## monoclinic WO3 (P21/c, No. 14), cadmium replacing tungsten (site 2 of 2), 1 in every 8 substituted
DFT-r2SCAN results
remark: doubtful
energy of substitution: 12.20 eV

## PdAuAgIn (I-4m2, No. 119), platinum replacing palladium, 1 in every 8 substituted
DFT-PBEsol results
energy of substitution: 0.28 eV